Simulation summary

r²SCAN ΔSCF predicts that a N atom occupying an O lattice site paired with interstitial H in m-hafnium(IV) oxide (charge +2, on the O site with 3 Hf at 2.04 to 2.14 Å, atom: Hf with 6 O at 2.08 to 2.21 Å and 1 N at 2.27 Å, 2.3 Å from the defect) (remark: such values missed their lab check, which had only other elements; the frozen core may make Hf's shifts 10 to 20% too large) has a Hf 4f binding energy shift with respect to the pristine bulk of 0.39 eV, an initial-state component of the hafnium 4f XPS chemical shift, referenced to the defect-free host of 0.42 eV and a core-hole screening component of the hafnium 4f XPS chemical shift vs. the defect-free crystal of -0.03 eV. PBEsol ΔSCF on HSE06 geometries gives a Hf atom (bonded to 7 O at 2.04 to 2.48 Å; 2.5 Å from the defect's centre; 1.5 Å into the monoclinic HfO2 from the interface) at an O vacancy (charge +2; 0.2 Å into the monoclinic HfO2 from the interface) in a stack of m-phase HfO$_2$(001) on an amorphous SiO$_2$ layer (remark: atoms' shifts narrowly missed their lab check; one small model of the interface; includes a wider rearrangement of the stack; atoms move off their sites; the defect has rebonded away from its first site; not converged with the cell's size; the frozen core made Hf's shifts 21% too large in test molecules) a Hf 4f core-electron binding energy (CEBE) minus its mean inside the monoclinic HfO$_2$ without the defect of 0.92 eV, a Hf 4f initial-state BE shift relative to the average for atoms inside pristine monoclinic HfO$_2$ of 0.87 eV and a final-state contribution to the Hf 4f core-level shift relative to the average line inside defect-free monoclinic HfO$_2$ of 0.05 eV.